Relaxed structures from a DFT study of interstitial Ag at the Cd core of the 30° Shockley partial in CdTe (F-43m)

They can include metastable forms and reference structures, such as a clean host or a free molecule. Learned potentials proposed many of the starting structures, and made any amorphous part.

The defect in the dipole's cell (AgCd288Te288), relaxed in r2SCAN:
577
Lattice="24.8616 -22.7179 1.0841 23.4425 22.7179 -1.3517 0 0 18.5481" pbc="T T T"
Cd 33.179 11.877 -0.666
Te 14.42 10.788 -0.634
Te 30.52 10.89 -0.551
Te 19.816 7.051 -0.488
Te 27.888 7.089 -0.455
Cd 30.542 8.067 -0.529
Te 22.483 10.84 -0.484
Cd 17.108 11.736 -0.547
Cd 25.159 11.799 -0.488
Te 17.133 14.603 -0.522
Te 25.176 14.638 -0.462
Cd 19.831 15.541 -0.468
Cd 27.854 15.613 -0.505
Cd 27.955 4.258 -0.36
Cd 22.491 7.994 -0.449
Te 19.891 18.395 -0.37
Te 27.898 18.445 -0.421
Cd 22.592 19.371 -0.364
Te 30.871 -0.505 -0.136
Cd 17.448 0.368 -0.056
Cd 25.515 0.469 -0.14
Cd 33.475 0.529 -0.123
Te 20.353 -4.251 0.126
Cd 23.01 -3.311 0.058
Cd 31.086 -3.342 0.103
Te 36.635 -4.215 0.18
Te 17.764 -8.033 0.344
Cd 15.043 -3.246 0.342
Cd 36.581 -7.149 0.365
Cd 12.417 -7.073 0.614
Te 9.738 -8.029 0.732
Te 12.399 -4.278 0.69
Cd 39.357 -3.348 0.657
Cd 7.138 -3.281 0.848
Te 39.593 -0.484 0.916
Te 47.592 -0.501 0.856
Cd 44.955 0.479 0.924
Te 7.233 -0.449 0.964
Cd 4.6 0.501 1.087
Te 4.871 3.333 1.326
Cd 7.594 4.249 1.337
Cd 39.953 4.389 1.324
Te 7.652 7.103 1.442
Te 39.928 7.189 1.407
Cd 37.228 0.777 1.579
Te 13.119 3.172 1.617
Te 37.251 3.528 1.637
Cd 10.371 7.962 1.556
Cd 34.536 8.14 1.627
Te 34.532 10.948 1.643
Te 15.77 7.019 1.745
Cd 13.06 11.769 1.66
Cd 15.78 4.15 1.787
Te 31.9 7.122 1.785
Cd 18.447 7.961 1.825
Te 18.451 10.822 1.783
Te 26.507 10.865 1.83
Cd 21.133 11.767 1.833
Cd 29.175 11.837 1.772
Te 29.182 14.664 1.806
Te 21.266 3.299 1.935
Cd 31.934 4.303 1.868
Te 23.861 7.077 1.876
Cd 26.528 8.03 1.861
Te 21.162 14.617 1.853
Cd 23.846 15.578 1.862
Te 23.904 18.419 1.947
Cd 26.59 19.402 1.908
Cd 13.596 0.3 1.986
Te 29.311 3.295 1.964
Cd 23.93 4.237 1.968
Te 26.872 -0.491 2.187
Te 34.872 -0.508 2.192
Cd 21.507 0.471 2.171
Cd 29.516 0.47 2.172
Te 18.872 -0.488 2.257
Cd 24.404 -18.44 2.442
Te 24.377 -4.256 2.38
Te 32.487 -4.277 2.428
Cd 27.043 -3.324 2.37
Te 21.716 -19.413 2.515
Te 24.47 -15.605 2.528
Cd 27.158 -14.659 2.502
Te 27.172 -11.816 2.524
Cd 29.857 -10.892 2.542
Te 21.78 -8.027 2.542
Te 29.844 -8.041 2.495
Cd 24.45 -7.089 2.484
Cd 35.162 -3.366 2.515
Cd 19.005 -3.31 2.45
Cd 19.175 -14.61 2.622
Te 35.242 -11.88 2.628
Cd 21.821 -10.852 2.568
Cd 32.528 -7.139 2.561
Te 16.368 -4.285 2.626
Te 19.144 -11.795 2.666
Te 37.957 -8.069 2.676
Cd 16.419 -7.093 2.671
Cd 13.771 -10.845 2.848
Te 13.753 -8.037 2.915
Cd 40.653 -7.163 2.875
Te 40.712 -4.297 2.949
Cd 43.423 -3.357 3.029
Cd 11.124 -3.278 3.035
Cd 8.412 -7.073 3.058
Te 8.441 -4.256 3.148
Te 43.596 -0.511 3.225
Cd 40.99 0.529 3.247
Te 11.189 -0.475 3.33
Cd 8.58 0.533 3.263
Te 3.268 -0.474 3.398
Cd 0.624 0.482 3.451
Te 41.186 3.33 3.627
Te 8.949 3.343 3.663
Cd 38.588 8.127 3.739
Cd 11.719 4.168 3.865
Te 11.702 7.038 3.898
Te 35.901 7.222 3.935
Cd 35.852 4.43 3.97
Te 14.412 10.817 3.98
Cd 33.18 11.88 3.971
Te 17.215 3.275 4.149
Cd 14.399 7.938 4.053
Cd 30.541 8.068 4.105
Te 30.521 10.892 4.085
Cd 17.096 11.752 4.095
Te 17.133 14.616 4.103
Cd 27.855 15.615 4.132
Te 33.287 3.32 4.189
Cd 19.882 4.215 4.245
Te 19.821 7.064 4.157
Te 27.888 7.089 4.179
Cd 22.497 8.001 4.193
Te 22.485 10.846 4.155
Cd 25.161 11.802 4.151
Te 25.178 14.64 4.177
Cd 19.825 15.554 4.172
Te 27.902 18.447 4.215
Te 25.304 3.298 4.296
Cd 27.955 4.258 4.274
Te 19.889 18.405 4.252
Cd 22.586 19.374 4.27
Te 14.904 -0.506 4.495
Te 22.871 -0.482 4.499
Te 30.876 -0.51 4.5
Cd 25.518 0.47 4.494
Cd 33.486 0.516 4.505
Cd 17.525 0.465 4.581
Cd 28.41 -18.444 4.734
Te 28.418 -4.265 4.697
Cd 23.017 -3.311 4.693
Cd 31.094 -3.349 4.737
Te 25.711 -19.402 4.755
Cd 20.432 -18.425 4.842
Te 28.488 -15.6 4.817
Cd 31.189 -14.679 4.85
Cd 25.829 -10.872 4.842
Te 25.802 -8.034 4.805
Cd 28.478 -7.108 4.807
Te 20.365 -4.261 4.767
Te 36.634 -4.224 4.826
Te 20.47 -15.6 4.933
Cd 23.152 -14.645 4.852
Te 23.15 -11.813 4.884
Te 31.209 -11.824 4.862
Cd 33.908 -10.93 4.947
Te 33.913 -8.057 4.88
Cd 20.43 -7.084 4.864
Cd 15.027 -3.283 4.944
Cd 17.801 -10.854 4.994
Te 17.768 -8.04 4.984
Cd 36.593 -7.109 4.973
Te 15.121 -11.782 5.154
Cd 12.419 -7.082 5.25
Te 12.395 -4.278 5.349
Cd 39.338 -3.375 5.262
Te 9.737 -8.025 5.37
Cd 7.143 -3.285 5.478
Te 39.589 -0.5 5.546
Te 47.587 -0.499 5.494
Te 7.25 -0.451 5.588
Cd 44.946 0.473 5.557
Cd 4.614 0.502 5.722
Cd 12.496 0.297 5.829
Te 4.882 3.334 5.963
Cd 7.611 4.244 5.995
Cd 39.953 4.389 5.962
Te 39.928 7.188 6.045
Te 7.659 7.1 6.087
Cd 37.231 0.771 6.204
Te 13.036 3.164 6.184
Cd 10.38 7.949 6.237
Te 37.252 3.524 6.273
Cd 34.535 8.141 6.263
Te 34.532 10.949 6.28
Cd 13.065 11.779 6.283
Cd 15.745 4.065 6.442
Te 15.742 6.964 6.378
Te 31.899 7.123 6.419
Te 18.439 10.807 6.417
Cd 29.176 11.834 6.409
Te 29.18 14.661 6.444
Cd 31.932 4.304 6.496
Te 23.867 7.076 6.514
Cd 18.411 7.941 6.464
Cd 26.533 8.029 6.498
Te 26.508 10.863 6.467
Cd 21.12 11.76 6.469
Te 21.156 14.612 6.489
Cd 23.841 15.576 6.498
Cd 26.59 19.4 6.543
Te 21.276 3.297 6.578
Te 29.31 3.294 6.598
Cd 23.938 4.238 6.607
Te 23.903 18.419 6.579
Te 26.87 -0.49 6.823
Te 34.872 -0.502 6.833
Cd 21.519 0.468 6.806
Cd 29.517 0.469 6.803
Te 18.885 -0.482 6.889
Te 24.374 -4.257 7.019
Cd 27.039 -3.324 7.001
Cd 24.4 -18.442 7.078
Cd 27.157 -14.657 7.136
Te 29.847 -8.038 7.129
Cd 24.449 -7.09 7.121
Te 32.493 -4.267 7.068
Cd 35.183 -3.37 7.097
Cd 18.991 -3.309 7.07
Te 21.714 -19.418 7.151
Te 24.47 -15.606 7.164
Te 27.172 -11.815 7.159
Cd 21.821 -10.852 7.207
Cd 29.858 -10.888 7.174
Te 21.779 -8.027 7.184
Cd 32.53 -7.127 7.18
Cd 19.175 -14.611 7.261
Te 35.248 -11.889 7.272
Te 19.145 -11.795 7.306
Te 37.949 -8.063 7.3
Cd 16.42 -7.078 7.3
Te 16.356 -4.274 7.257
Cd 13.772 -10.841 7.484
Cd 40.645 -7.16 7.497
Te 13.756 -8.034 7.553
Te 40.707 -4.293 7.571
Cd 8.409 -7.075 7.699
Cd 43.421 -3.366 7.652
Cd 11.086 -3.216 7.667
Te 8.428 -4.26 7.787
Te 43.593 -0.517 7.862
Cd 8.646 0.426 7.902
Cd 40.986 0.522 7.865
Te 3.272 -0.476 8.029
Cd 0.627 0.482 8.084
Te 11.235 -0.485 8.159
Te 8.931 3.28 8.311
Te 41.185 3.323 8.262
Cd 38.588 8.131 8.375
Cd 11.704 4.024 8.524
Te 11.711 6.943 8.549
Cd 35.854 4.433 8.602
Te 35.902 7.226 8.572
Te 14.405 10.81 8.608
Cd 33.18 11.877 8.608
Cd 14.38 7.93 8.672
Cd 30.543 8.065 8.743
Te 30.521 10.889 8.723
Cd 17.089 11.75 8.725
Te 17.125 14.616 8.732
Te 17.204 3.222 8.788
Te 33.283 3.335 8.824
Te 19.817 7.053 8.785
Te 27.89 7.087 8.818
Cd 22.492 7.995 8.825
Te 22.483 10.841 8.786
Cd 25.159 11.799 8.786
Te 25.176 14.638 8.812
Cd 19.82 15.552 8.804
Cd 27.854 15.613 8.769
Te 25.307 3.296 8.936
Cd 19.854 4.2 8.872
Cd 27.958 4.257 8.911
Te 19.888 18.404 8.882
Te 27.901 18.445 8.852
Cd 22.585 19.375 8.901
Te 14.864 -0.556 8.959
Te 22.869 -0.481 9.141
Te 30.874 -0.508 9.135
Cd 25.517 0.468 9.131
Cd 33.477 0.533 9.129
Cd 17.449 0.367 9.217
Te 28.405 -4.269 9.33
Cd 23.011 -3.311 9.331
Te 25.711 -19.403 9.39
Cd 28.41 -18.445 9.365
Te 25.803 -8.036 9.441
Cd 28.479 -7.112 9.44
Te 20.354 -4.251 9.4
Te 36.636 -4.22 9.446
Cd 31.075 -3.348 9.36
Cd 20.429 -18.429 9.477
Te 28.484 -15.6 9.452
Cd 31.181 -14.673 9.48
Cd 23.153 -14.648 9.488
Te 23.151 -11.815 9.52
Te 31.207 -11.819 9.496
Cd 25.83 -10.875 9.478
Te 33.911 -8.045 9.509
Cd 20.426 -7.074 9.502
Te 20.471 -15.604 9.569
Cd 33.902 -10.913 9.566
Cd 17.801 -10.846 9.629
Te 17.764 -8.032 9.618
Cd 36.593 -7.106 9.595
Cd 15.044 -3.246 9.616
Te 15.121 -11.778 9.79
Cd 12.418 -7.072 9.888
Cd 39.339 -3.373 9.882
Te 9.739 -8.029 10.006
Te 12.4 -4.278 9.964
Cd 7.14 -3.28 10.122
Te 47.59 -0.499 10.129
Te 39.596 -0.5 10.179
Te 7.234 -0.448 10.236
Cd 44.948 0.473 10.186
Cd 4.6 0.501 10.36
Te 4.871 3.334 10.6
Cd 7.595 4.249 10.61
Cd 39.953 4.392 10.592
Te 7.653 7.104 10.715
Te 39.928 7.191 10.68
Cd 37.237 0.776 10.812
Cd 10.371 7.963 10.827
Te 13.119 3.173 10.89
Te 37.252 3.527 10.907
Cd 34.536 8.14 10.901
Te 34.532 10.948 10.918
Cd 13.058 11.776 10.904
Te 15.77 7.02 11
Te 18.449 10.827 11.049
Cd 29.176 11.835 11.046
Cd 15.78 4.151 11.055
Cd 31.933 4.304 11.138
Te 23.862 7.076 11.15
Te 31.9 7.123 11.059
Cd 18.446 7.966 11.096
Cd 26.529 8.029 11.134
Te 26.507 10.864 11.103
Cd 21.132 11.767 11.101
Te 21.158 14.618 11.122
Te 29.183 14.663 11.08
Cd 23.844 15.578 11.133
Te 21.268 3.298 11.208
Te 29.311 3.295 11.238
Cd 23.931 4.237 11.241
Te 23.905 18.42 11.21
Cd 26.591 19.402 11.178
Cd 13.596 0.301 11.26
Cd 21.509 0.471 11.445
Cd 29.516 0.471 11.436
Te 18.874 -0.488 11.531
Te 26.872 -0.491 11.461
Te 34.866 -0.467 11.467
Cd 27.041 -3.324 11.641
Cd 35.096 -3.328 11.614
Cd 24.402 -18.443 11.714
Te 24.376 -4.257 11.654
Te 32.45 -4.28 11.705
Cd 19.006 -3.31 11.725
Te 21.714 -19.418 11.786
Te 24.469 -15.608 11.801
Cd 27.156 -14.661 11.774
Te 27.17 -11.818 11.797
Cd 21.821 -10.852 11.841
Cd 29.855 -10.894 11.811
Te 21.78 -8.026 11.816
Te 29.841 -8.043 11.767
Cd 24.45 -7.09 11.757
Cd 32.526 -7.143 11.812
Cd 19.175 -14.609 11.894
Te 35.242 -11.879 11.891
Te 19.145 -11.794 11.94
Te 37.949 -8.06 11.934
Cd 16.42 -7.092 11.945
Te 16.37 -4.284 11.9
Cd 13.772 -10.844 12.123
Cd 40.647 -7.163 12.127
Te 13.753 -8.036 12.189
Te 40.709 -4.293 12.199
Cd 8.413 -7.073 12.332
Cd 43.423 -3.355 12.275
Cd 11.124 -3.279 12.31
Te 8.441 -4.256 12.422
Te 43.597 -0.511 12.498
Cd 8.58 0.532 12.536
Cd 40.993 0.533 12.49
Te 11.189 -0.475 12.603
Te 3.267 -0.475 12.671
Cd 0.623 0.483 12.723
Te 8.948 3.342 12.936
Te 41.184 3.331 12.896
Cd 38.589 8.128 13.012
Cd 11.719 4.166 13.139
Cd 35.855 4.43 13.24
Te 11.702 7.037 13.171
Te 35.902 7.223 13.21
Te 14.429 10.802 13.218
Cd 33.18 11.88 13.245
Cd 14.406 7.916 13.313
Te 17.214 3.276 13.419
Te 19.82 7.064 13.427
Cd 30.542 8.068 13.38
Te 22.485 10.845 13.424
Te 30.521 10.891 13.359
Cd 17.112 11.752 13.369
Cd 25.161 11.801 13.423
Te 17.124 14.619 13.367
Te 25.177 14.64 13.449
Cd 19.828 15.54 13.445
Cd 27.855 15.615 13.405
Te 33.285 3.333 13.467
Cd 19.882 4.215 13.517
Cd 27.955 4.259 13.548
Te 27.889 7.089 13.454
Cd 22.497 8 13.465
Te 19.896 18.396 13.498
Te 27.899 18.447 13.488
Cd 22.596 19.373 13.534
Te 25.305 3.298 13.571
Te 14.904 -0.506 13.769
Te 22.872 -0.481 13.773
Te 30.868 -0.503 13.776
Cd 25.518 0.47 13.767
Cd 33.47 0.531 13.78
Cd 17.525 0.465 13.854
Te 25.71 -19.403 14.028
Cd 28.409 -18.445 14.007
Te 20.366 -4.26 14.042
Te 28.409 -4.265 13.973
Cd 23.019 -3.311 13.969
Cd 31.079 -3.337 14.017
Cd 20.43 -18.425 14.11
Te 28.486 -15.601 14.09
Cd 31.187 -14.681 14.12
Cd 23.152 -14.645 14.125
Te 31.206 -11.825 14.135
Cd 25.829 -10.873 14.115
Te 25.801 -8.034 14.079
Cd 20.431 -7.083 14.138
Cd 28.476 -7.108 14.077
Te 36.595 -4.176 14.053
Te 20.47 -15.599 14.205
Te 23.15 -11.813 14.157
Cd 33.905 -10.934 14.201
Te 33.897 -8.057 14.154
Cd 36.565 -7.129 14.209
Cd 15.027 -3.283 14.218
Cd 17.802 -10.854 14.267
Te 17.769 -8.04 14.258
Te 15.122 -11.781 14.429
Cd 12.419 -7.082 14.525
Cd 39.369 -3.313 14.482
Te 9.737 -8.025 14.644
Te 12.395 -4.278 14.624
Cd 7.141 -3.286 14.752
Te 39.601 -0.477 14.818
Te 47.588 -0.501 14.768
Cd 44.952 0.483 14.821
Te 7.249 -0.452 14.861
Cd 4.612 0.499 14.995
Cd 12.495 0.296 15.102
Te 4.878 3.331 15.236
Cd 39.956 4.39 15.233
Cd 7.607 4.236 15.268
Te 39.929 7.189 15.318
Te 7.648 7.092 15.361
Cd 37.23 0.776 15.47
Te 13.035 3.163 15.458
Te 37.253 3.527 15.547
Cd 10.369 7.926 15.512
Cd 34.536 8.142 15.537
Te 34.532 10.949 15.554
Cd 13.069 11.551 15.556
Cd 15.746 4.06 15.715
Te 15.741 6.961 15.65
Te 31.899 7.125 15.697
Cd 18.412 7.932 15.736
Te 18.444 10.801 15.688
Te 26.507 10.864 15.74
Cd 21.127 11.754 15.743
Cd 29.175 11.834 15.683
Te 29.179 14.661 15.717
Cd 31.931 4.306 15.778
Te 23.865 7.077 15.787
Cd 26.532 8.029 15.772
Te 21.159 14.608 15.761
Cd 23.845 15.577 15.771
Cd 26.588 19.399 15.818
Te 21.275 3.297 15.851
Te 29.309 3.298 15.875
Cd 23.937 4.238 15.881
Te 23.898 18.419 15.853
Te 26.868 -0.49 16.099
Te 34.866 -0.479 16.111
Cd 21.519 0.468 16.079
Cd 29.511 0.474 16.081
Te 18.884 -0.481 16.163
Ag 38.074 -5.34 16.285
Te 24.376 -4.256 16.295
Te 32.48 -4.27 16.344
Cd 18.991 -3.308 16.345
Cd 27.04 -3.323 16.283
Te 21.714 -19.411 16.422
Cd 24.402 -18.44 16.351
Te 24.469 -15.605 16.438
Cd 27.156 -14.657 16.41
Te 27.172 -11.815 16.434
Cd 29.857 -10.89 16.449
Te 29.84 -8.039 16.404
Cd 24.449 -7.089 16.396
Cd 35.143 -3.332 16.358
Cd 19.176 -14.61 16.534
Te 35.214 -11.905 16.547
Cd 21.821 -10.852 16.481
Te 21.78 -8.026 16.458
Cd 32.519 -7.13 16.458
Te 16.356 -4.274 16.532
Te 19.145 -11.795 16.58
Te 37.936 -8.168 16.59
Cd 16.42 -7.078 16.574
Cd 13.772 -10.841 16.758
Te 13.756 -8.034 16.827
Cd 40.677 -7.208 16.789
Te 40.742 -4.279 16.867
Cd 43.549 -3.331 16.919
Cd 11.085 -3.217 16.941
Cd 8.408 -7.075 16.973
Te 8.426 -4.26 17.061
Te 43.599 -0.496 17.136
Cd 8.645 0.424 17.176
Cd 40.985 0.529 17.155
Te 3.272 -0.477 17.303
Te 11.234 -0.486 17.433
Cd 0.627 0.482 17.359
Te 41.185 3.328 17.537
Te 8.93 3.278 17.586
Cd 38.589 8.129 17.65
Cd 11.703 4.019 17.799
Te 11.709 6.939 17.824
Te 35.902 7.225 17.846
Cd 35.854 4.432 17.879
Cd 14.386 7.903 17.959
Te 17.202 3.224 18.064
Te 33.286 3.33 18.103
Cd 19.853 4.198 18.146
Te 14.864 -0.556 18.233
Te 25.306 3.297 18.211
Te 22.867 -0.48 18.416
Cd 28.409 -18.446 18.64
Te 28.415 -4.266 18.609
Te 25.71 -19.403 18.664
Te 28.482 -15.601 18.726
Te 25.803 -8.035 18.716
Cd 28.478 -7.108 18.72
Cd 20.432 -18.427 18.752
Te 20.471 -15.602 18.844
Cd 31.179 -14.675 18.758
Cd 23.154 -14.646 18.763
Te 23.152 -11.814 18.795
Te 31.205 -11.82 18.772
Cd 25.831 -10.873 18.754
Te 33.898 -8.046 18.787
Cd 20.426 -7.074 18.776
Cd 33.899 -10.915 18.863
Cd 17.801 -10.847 18.904
Te 15.121 -11.78 19.065
